Calculated properties

We ran PBEsol on r2SCAN geometries on Sn substituting for Mo (Sn(Mo)) in molybdenum carbide Mo2C (#60) (chemical potentials bounded by the elemental phases or spontaneous vacancy formation, competing compounds not considered) (remark: not checked against measurements) and found that its solution energy (Mo-rich, Sn from bulk Sn) is 3.10 eV and its solution energy (C-rich, Sn from bulk Sn) is 2.79 eV. When bulk CdTe (F-43m) in which 3.12% of the tellurium sites are occupied by nitrogen (impurity density 4.5×10²⁰ cm⁻³) (periodic doping, neutral charge state, lattice vectors held at pristine r2SCAN+rVV10 values, SOC off) is calculated with r2SCAN (remark: the same calculation in HSE06 missed its lab check), the rise of the absorption edge is 0.012 eV, the optical effective mass of the holes is 0.655 m_e and the unscreened plasma energy is 0.975 eV. When the aqueous cleavage of the Si-Si bond of Si(SiH3)F2-SiH3 (a cluster model of silicon) by OH⁻ (4 further explicit waters, etchant at 1 mol/L, an alternative to the lowest path found, associative path) is calculated with ωB97M-V/SMD//B3LYP-D4 (remark: this method missed its lab check), the Gibbs energy barrier at 25 °C (largest rise from the reactants or any minimum reached first) is 42.6 kJ/mol. We ran harmonic transition-state theory on RPBE//rev-vdW-DF2 on the reaction CH3CH2C* → CH3CHC* + H* on Ir(100) and found that its log10 of the forward rate constant in s⁻¹ (200 °C) is 5.5, its log10 of the forward rate constant in s⁻¹ (300 °C) is 6.8, its log10 of the forward rate constant in s⁻¹ (400 °C) is 7.7 and its log10 of the backward rate constant in s⁻¹ (300 °C, per site at unit coverages) is 7.0. When adsorbed SiH2Cl2 on clean IrO2(110) (coverage 0.83 per nm², reacted: split into SiHCl (on Ir and O), H (on O) and Cl (on Ir), 1 Si-H and 1 Si-Cl bonds opened) is calculated with rev-vdW-DF2 (remark: the same calculation in r2SCAN+rVV10 missed its lab check; the thin slab distorts; other products may be lower), the reactive adsorption energy from the gas (negative if exothermic) is -4.21 eV. When bulk AlAs (F-43m) in which 3.12% of the aluminum sites are occupied by zinc (impurity density 6.8×10²⁰ cm⁻³) (neutral dopants arranged periodically, fixed undoped r2SCAN cell, without spin-orbit interaction) is calculated with TASK on r2SCAN geometries (remark: not checked against measurements), the number of free holes per dopant is 1. When Ru substituting for Si (Ru(Si)) in 4H-SiC (4H polytype, silicon h site, +1 charge state with 1 unpaired spin, defect density 1e20 cm⁻³, without electron-phonon scattering) is calculated with r2SCAN + T-matrix and Boltzmann transport (remark: this method missed its lab check on dopants that give free carriers; the defect's scattering is probably a little low; leaves out scattering by the defect's spin or reorientation; rough, as its electronic state depends on the k-points; sensitive to a small gap between the defect's levels), the mean phonon-defect scattering rate (2 THz) is 0.87 ns⁻¹, the mean phonon-defect scattering rate (3 THz) is 9.6 ns⁻¹, the mean phonon-defect scattering rate (4 THz) is 270 ns⁻¹, the mean phonon-defect scattering rate (6 THz) is 160 ns⁻¹, the mean phonon-defect scattering rate (8 THz) is 75 ns⁻¹ and the mean phonon-defect scattering rate (12 THz) is 88 ns⁻¹. When one impact of a neutral 25 eV Xe atom on (100)-oriented Si slab with a 2×1 reconstruction and every dimer atom singly terminated by Cl (normal incidence, aimed 0.1 Å from the highest Si atom, on a line passing 0.75 Å from an Cl 1.9 Å above the top and 0.10 Å from an Si at the top, slab at 0 K) is calculated with r2SCAN+rVV10 on r2SCAN geometries (remark: not checked against measurements; one trajectory, not a mean), the lasting energy change (of the relaxed slab and whatever left it, at rest, over the untouched slab and the free projectile) is 5.04 eV. We ran r2SCAN + transition-state theory with r2SCAN vibrations on intermetallic Al3Hf (#139) (tetragonal D0_22, Al excess of 0.2 at.%) (remark: this method missed its lab check on diffusion in compounds; a lower path may exist) and found that its Arrhenius activation energy at 300 °C of the net-transport (not tracer) diffusivity of whole formula units (along c) is 4.92 eV, its log10 of the net-transport (not tracer) diffusivity of whole formula units in cm²/s at 100 °C (along c) is -67.5, its log10 of the net-transport (not tracer) diffusivity of whole formula units in cm²/s at 300 °C (along c) is -44.4, its log10 of the net-transport (not tracer) diffusivity of whole formula units in cm²/s at 400 °C (along c) is -37.9, its prefactor of the net-transport (not tracer) diffusivity of whole formula units (along c) is 0.08 cm²/s and its activation volume of the net-transport (not tracer) diffusivity of whole formula units (along c) is 1.17 atomic volumes. We ran TASK on interstitial O near the interface of amorphous ZrO2 on amorphous Al2O3 (5.3 Å into the amorphous ZrO2 from interface 1, bonded to 3 Zr at charge +2, bonded to 3 Zr at charge -2) (remark: one site in one model; the glass itself may hold the carrier; the defect moves or rebonds away from this site; not converged with the cell's size; its depth differs with its charge; the same calculation in HSE06 missed its lab check) and found that its transition level above valence band of amorphous ZrO2 (+2/0) is 0.20 eV. We ran LAK on r2SCAN geometries on AlP (space group F-43m) doped with Cd to 1.5×10²¹ cm⁻³ (6.25% substitution of Al) (neutral dopants arranged periodically, fixed undoped r2SCAN cell, without spin-orbit interaction) (remark: not checked against measurements; the mass is rough, as the band is strongly mixed) and found that its band velocity relative to the undoped band's (corrected for the array's band folding, at the Fermi surface) is 0.93. When the band of the rock of CH3 bonded to N (mixed with the antisymmetric N-C stretch of CH3 bonded to N; the 2nd highest in wavenumber of 3 such; 2 modes per cell) at the reacting site after the step SiMe3(NMe2) → SiMe3* + NMe2* on Ru(0001) with 0.25 ML of O in hcp hollows, (2×2) (supercell cross-section 1.0 nm²) is calculated with r2SCAN+rVV10 (remark: the product may have lower forms), the share of the named motion in the band is 65 %. We ran HSE06 on a Ge dangling bond (backed by three Ge) near the interface of GeO2 on Ge(111) (1.0 Å into the Ge from interface 1, total charge 0, reaction: Ge• + H2 → Ge-H + H) (remark: one path at one site in one model; may include a change elsewhere in the stack; not checked against measurements) and found that its reaction energy from separated reactants to separated products is 1.48 eV. When amorphous tin zinc oxide (Sn:Zn = 1:1 in atomic ratio) with interstitial hydrogen is calculated with HISS (remark: a learned potential made the glass; not checked against measurements), the standard deviation over samples of the transition level (+1/-1, between each charge's most stable site, counting only the hydride at -1) is 0.12 eV. When vacancy-mediated migration of Au in intermetallic ScAl (#221) (occupying the Al lattice site, associated with a missing Al atom) is calculated with r2SCAN (remark: this method missed its lab check; the whole cell distorts, so it may depend on the cell's size; an upper bound), the activation energy of diffusion at a fixed vacancy concentration is 2.57 eV. When SiH(NMe2)3 adsorbed on fluorinated bixbyite In2O3(111), with 3.4 bridging F per nm² (0.56 intact molecules per nm²) is calculated with rev-vdW-DF2//r2SCAN+rVV10 (remark: not checked against measurements; at best metastable, as a reacted form is lower in r2SCAN+rVV10; a bond of the surface opens), the adsorption energy (negative if bound) is -1.39 eV.